{"formula": "m-O2Zr", "case": "complex of a scandium-for-zirconium substitution and a chlorine-for-oxygen substitution, charge -1, spin 1/2, on the O site with 3 Zr at a mean 2.09 Å, about C1 symmetry, nucleus: Zr with 7 O at 2.03 to 2.30 Å, 4.0 Å from the atom with the most spin", "xc": "HSE06", "remark": "hardly checked against measurements for such a metal; the orbital term is left out, and may be large; the isotropic part lacks core polarization", "⁹¹Zr anisotropic hyperfine coupling constant b (A∥ = a + 2b) [MHz]": 0.78}